Simulation summary

- Zr2TiNiPd3As4 (Pm): DFT-r2SCAN mean Bader charge on zirconium atoms 1.68 e, mean Bader charge on titanium atoms 1.44 e, mean Bader charge on nickel atoms -0.15 e, mean Bader charge on palladium atoms -0.47 e, mean Bader charge on arsenic atoms -0.81 e
- VFePd₆ (P4/mmm, tetragonal): DFT-r2SCAN volume-normalized absorption cross section of a small nanosphere in water (400–700 nm) 10 μm²/μm³, volume-normalized absorption cross section of a small nanosphere in water (700–1350 nm) 2.6 μm²/μm³
- Ti₃Zn (Pm-3m, cubic): DFT-r2SCAN number of electrons in occupied 3d states per Ti atom 3.1, mean energy of the filled titanium 3d states measured from the Fermi level -1.12 eV, number of electrons in occupied 3d states per Zn atom 9.9, mean energy of the filled zinc 3d states measured from the Fermi level -6.94 eV
- MgHfRuIr (F-43m, cubic): DFT-r2SCAN electronic density of states N(EF) with SO coupling 0.60 per eV per atom, cohesive energy including spin-orbit coupling 5.73 eV/atom
- Sr₃Ga₂Ge₄ (C2/m, monoclinic): DFT-r2SCAN atomic volume 24.6 Å³ per atom
- AgCoF3 (P-1): r2SCAN+U calculated bandgap energy 1.73 eV
- Fe₆O₇F₅ (P1, triclinic): DFT-HSE06 maximum magnitude of the atomic-sphere moment μ(Fe) 3.95 μB, maximum magnitude of the atomic-sphere moment μ(O) 0.17 μB
- Sc₆RhCu₅ (Cmmm, orthorhombic): DFT-r2SCAN lightness in the CIE L*a*b* color space 69, CIELAB a* 8, CIELAB b* (+ yellow, − blue) 12, CIELAB chroma C* 15
- Ba2RhPd3Sn4 (P-4m2), 119Sn Mössbauer spectrum: DFT-r2SCAN average isomer shift relative to CaSnO₃ or SnO₂ 1.93 mm/s
- WMo₂Te₂Se₂S₂ (P3m1, trigonal): r2SCAN+rVV10 plasma frequency ωp 0.31 eV, Fermi-surface rms average of vF 1.72 ×10⁵ m/s, ħω_p,min 0.00 eV, largest principal value of ωp 0.38 eV, electrical resistivity times electron mean free path (ρ·λ) for transport along the best axis 676 ×10⁻¹⁶ Ω m²
- K₆Pd₃Br₄Cl₈ (Amm2, orthorhombic): r2SCAN+rVV10 mean Bader charge on potassium atoms 0.86 e, mean Bader charge on palladium atoms 0.57 e, mean Bader charge on bromine atoms -0.51 e, mean Bader charge on chlorine atoms -0.60 e
- AgAuTe₂ (Immm, orthorhombic): r2SCAN+rVV10 formation energy from the elements -0.03 eV/atom